Simulation summary

CaCu2Zn2B [P4/mmm] / HSE06 / compression modulus: 85 GPa
LaH2I [No. 166] / vdW-DF-cx / volume: 20.4 Å³/atom
Nb2Os [No. 164] / SCAN / theoretical band gap: 0.00 eV
CaSnAs2 [I-42d] / LDA / effective mass of electrons: 0.14 m₀
Ag3SO4F [No. 215], -1% axial strain in the [110] direction / TM / theoretical minimum direct band gap: 1.702 eV
BiSbTe2I2 [No. 6] / vdW-DF3-opt2 / hole eff. mass (directional harmonic avg.): 0.594 m₀
Ta3In [Pm-3n] / HSE06 / E_f: 0.07 eV/atom
Sr6AlFeO2 [No. 225] / optB88-vdW+U / electronic DOS in a window of about ±0.2 eV centered on the Fermi energy: 1.222 states/eV per atom / degree of spin polarisation around E_F: -62.94 % / highest spin moment of any atom: 3.558 μB